First-principles data

MnLi2S2 (Ibam) was studied in DFT-r2SCAN, where its Li-site Vzz equals 0.137 ×10²¹ V/m², its ηQ(Li) equals 1, its Li NQCC (absolute value) equals 0.133 MHz, its position of the highest-frequency peak in the lithium NQR spectrum equals 0.077 MHz, its Mn-site Vzz equals 4.12 ×10²¹ V/m² and its ηQ(Mn) equals 0.17.

Within DFT-r2SCAN, BiScV2O8 (P-3m1) is found to have a Bi-site Vzz of -33.0 ×10²¹ V/m², a ηQ(Bi) of 0.00, a Bi NQCC (absolute value) of 337 MHz, a position of the highest-frequency peak in the bismuth NQR spectrum of 56.1 MHz, a Sc-site Vzz of -3.32 ×10²¹ V/m² and a ηQ(Sc) of 0.00.

IrSCl (P3m1) was studied in r2SCAN+rVV10, where its S-site Vzz equals -11.5 ×10²¹ V/m², its ηQ(S) equals 0.00, its S NQCC (absolute value) equals 19.4 MHz, its position of the highest-frequency peak in the sulfur NQR spectrum equals 9.69 MHz, its Cl-site Vzz equals 4.22 ×10²¹ V/m² and its ηQ(Cl) equals 0.00.

Sn2AcNaBr8 (P2/m) was studied in r2SCAN+rVV10, where its Na-site Vzz equals 0.43 ×10²¹ V/m², its ηQ(Na) equals 0.02, its Na NQCC (absolute value) equals 1.08 MHz, its position of the highest-frequency peak in the sodium NQR spectrum equals 0.538 MHz, its Ac-site Vzz equals 8.46 ×10²¹ V/m² and its ηQ(Ac) equals 0.78.

Within r2SCAN+rVV10, NbBaTl2Cl8 (P2/m) is found to have a Tl-site Vzz of 13.1 ×10²¹ V/m², a ηQ(Tl) of 0.37, a Ba-site Vzz of 8.87 ×10²¹ V/m², a ηQ(Ba) of 0.41, a Ba NQCC (absolute value) of 50.6 MHz and a position of the highest-frequency peak in the barium NQR spectrum of 26.0 MHz.

CuAgAl2 (P4/mmm) was studied in DFT-r2SCAN, where its Al-site Vzz equals 0.41 ×10²¹ V/m², its ηQ(Al) equals 0.00, its Al NQCC (absolute value) equals 1.45 MHz and its position of the highest-frequency peak in the aluminum NQR spectrum equals 0.436 MHz.

Pt2PaLi2 (R-3m) was studied in DFT-r2SCAN, where its Li-site Vzz equals -0.03 ×10²¹ V/m².

Within r2SCAN+rVV10, MoTaSb (P4/nmm) is found to have a Ta-site Vzz of 10.5 ×10²¹ V/m², a ηQ(Ta) of 0.00, a Ta NQCC (absolute value) of 808 MHz, a position of the highest-frequency peak in the tantalum NQR spectrum of 173 MHz, a Mo-site Vzz of 2.07 ×10²¹ V/m² and a ηQ(Mo) of 0.00.